Calculated properties

When BaO4SrTi (#107) is calculated with DFT (r2SCAN), the electron–LO-phonon coupling constant αe is 3.09, the electron-polaron binding energy Eb is 211 meV and the mean polar LO phonon energy is 68 meV.
When CdCsPrTe3 (#63) is calculated with r2SCAN+rVV10 and r2SCAN, the electron–LO-phonon coupling constant αe is 1.82, the electron-polaron binding energy Eb is 31 meV, the electron effective mass including polaronic renormalisation is 0.82 m_0, the hole Fröhlich coupling constant is 1.72, the hole-polaron binding energy Eb is 29 meV and the polaron-renormalized hole effective mass is 0.67 m_0.
We ran DFT (r2SCAN) on AlCaInS4 (#63) and found that its electron–LO-phonon coupling constant αe is 1.38, its electron-polaron binding energy Eb is 45 meV, its electron effective mass including polaronic renormalisation is 0.39 m_0, its hole Fröhlich coupling constant is 3.16, its hole-polaron binding energy Eb is 116 meV and its mean polar LO phonon energy is 33 meV.
We ran r2SCAN+rVV10 and r2SCAN on B2 BaTe and found that its electron–LO-phonon coupling constant αe is 1.67, its electron-polaron binding energy Eb is 28 meV, its electron effective mass including polaronic renormalisation is 0.48 m_0, its hole Fröhlich coupling constant is 1.68, its hole-polaron binding energy Eb is 28 meV and its polaron-renormalized hole effective mass is 0.45 m_0.